Crystal	Space group	Case	Theory	Result
tetragonal Sr2MgIn3Al4	P-4m2	Ga_Al defect (site 1 of 3), substitution level 1/16	rVV10	density of states within about 0.4 eV of the Fermi energy 0.293 states/eV per atom
orthorhombic Fe3Co2PtNi6	Pmm2	-	r²SCAN	density of states within about 0.4 eV of the Fermi energy 0.545 states/eV per atom; spin polarization P close to the Fermi level -48.65 %; maximum local spin moment 3.179 Bohr magnetons
Ti8Sn	I4/mmm	neutral Ti vacancy (next to 1 Sn and 11 Ti), 27-atom cell	LDA	density of states within about 0.4 eV of the Fermi energy 1.405 states/eV per atom
tetragonal Ni2B	I4/mcm	-	optB88-vdW	density of states within about 0.4 eV of the Fermi energy 0.647 states/eV per atom
monoclinic IrPt3Ge4	Pm	neutral v_Ge defect (next to 1 Ir and 5 Pt), supercell of 32 atoms	r²SCAN	density of states within about 0.4 eV of the Fermi energy 0.269 states/eV per atom
Cr4GeSe8	F-43m	neutral Ge-on-Se antisite (3-fold site), 26-atom cell	LDA	density of states within about 0.4 eV of the Fermi energy 0.397 states/eV per atom; spin polarization P close to the Fermi level 38.89 %; net spin magnetic moment per cell 20.12 Bohr magnetons; maximum local spin moment 3.106 Bohr magnetons
tetragonal Ti3NbPt12	P4/mmm	neutral He_i defect, supercell of 32 atoms	r²SCAN+SOC	density of states within about 0.4 eV of the Fermi energy 0.822 states/eV per atom
rhombohedral Rh4NiSi2	R-3m	As_Si defect, substitution level 1/8	PBEsol	density of states within about 0.4 eV of the Fermi energy 0.786 states/eV per atom